With HSE06 hybrid DFT, we obtain for the complex formed by Fe on the Ga site and Ge on the Ga site in wurtzite gallium(III) nitride (most stable geometry for each charge state) (remark: its two charges lie on unlike sites or axes; not checked against measurements) a CTL (+1/0) referenced to the valence band edge, cell volume changed hydrostatically by -1.5% of 2.231 eV, a CTL (+1/0) referenced to the valence band edge, cell volume changed hydrostatically by +1.5% of 2.175 eV, an ε(+1/0) − E_VBM at -2% biaxial (001) strain of 2.201 eV, an ε(+1/0) − E_VBM at +2% biaxial (001) strain of 2.052 eV, an ε(+1/0) − E_VBM for the lowest-energy orientation under [100] uniaxial stress at -1% strain of 2.158 eV and an ε(+1/0) − E_VBM for the lowest-energy orientation under [100] uniaxial stress at +1% strain of 2.155 eV.
Calculations on the complex formed by B on the Mg site and Sc on the Mg site in MgO (magnesia) (space group Fm-3m) (most stable geometry for each charge state) with HSE06 hybrid DFT (remark: the supercell may bias an open shell's anisotropy; not checked against measurements) yield a CTL (+1/0) referenced to the valence band edge, cell volume changed hydrostatically by -1.5% of 5.854 eV, a CTL (+1/0) referenced to the valence band edge, cell volume changed hydrostatically by +1.5% of 5.692 eV, an Ev-referenced +1/0 charge-state transition energy at -2% biaxial strain in the (001) plane, most favourable orientation of 5.708 eV, an Ev-referenced +1/0 charge-state transition energy at +2% biaxial strain in the (001) plane, most favourable orientation of 5.515 eV, an ε(+1/0) − E_VBM for the lowest-energy orientation under [110] uniaxial stress at -1% strain of 5.712 eV and an ε(+1/0) − E_VBM for the lowest-energy orientation under [110] uniaxial stress at +1% strain of 5.634 eV.
Calculations on La on Zr's site next to interstitial H in monoclinic ZrO2 (space group P21/c) (in its lowest form at each charge) with HSE06 hybrid DFT (remark: not checked against measurements) yield a CTL (0/-2) referenced to the valence band edge, cell volume changed hydrostatically by -1.5% of 4.146 eV, a CTL (0/-2) referenced to the valence band edge, cell volume changed hydrostatically by +1.5% of 4.192 eV, an ε(0/-2) − E_VBM at +2% biaxial (001) strain of 4.181 eV, a (0/-2) charge transition level above the VBM at -1% strain under uniaxial stress along [100] of 4.159 eV and a (0/-2) charge transition level above the VBM at +1% strain under uniaxial stress along [100] of 4.160 eV.
Calculations on the complex formed by Ga on the Hf site and Ta on the Hf site in ordered Hf0.5Zr0.5O2 (space group Pc) (chemically ordered alloy, most stable configuration at every charge state) with HSE06 hybrid DFT (remark: the supercell may bias an open shell's anisotropy; not checked against measurements) yield a CTL (0/-1) referenced to the valence band edge, cell volume changed hydrostatically by -1.5% of 5.006 eV, a CTL (0/-1) referenced to the valence band edge, cell volume changed hydrostatically by +1.5% of 4.905 eV, an ε(0/-1) − E_VBM at -2% biaxial (001) strain of 4.999 eV, a (0/-1) charge transition level above the VBM at -1% strain under uniaxial stress along [100] of 4.923 eV and a (0/-1) charge transition level above the VBM at +1% strain under uniaxial stress along [100] of 4.980 eV.